Computed values

DFT-PBEsol predicts that trigonal ordered AlAs0.25Sb0.75 (P3m1) has a bulk modulus K of 57 GPa.
PET-MAD-S 1.6 (machine-learned potential) predicts that monoclinic GeNbSi2C3Sn (Cm) has a bulk modulus K of 138 GPa.
MACE-MPA-0 (machine-learned potential) predicts that monoclinic KCdClBr2 (P2_1/m) (remark: doubtful: it relaxed to a cell whose proportions differ from the given one's by over 8%) has a bulk modulus K of 9 GPa.
PET-OMat-S (machine-learned potential) predicts that monoclinic Sn5SiC6 (Cm) has a bulk modulus K of 110 GPa.
PET-OMat-S (machine-learned potential) gives KMnF2Cl2 (P4/mmm) a bulk modulus K of 40 GPa.
DFT-PBEsol predicts that cubic ordered V3Sn0.5Ge0.5 (Pm-3) has a bulk modulus K of 187 GPa.
DFT-PBEsol gives rhombohedral ordered ZnAl1.5Ga0.5O4 (R-3m) a bulk modulus K of 198 GPa.
PET-MAD-S 1.6 (machine-learned potential) gives Ra2HgSeO6 (Fm-3m) a bulk modulus K of 97 GPa.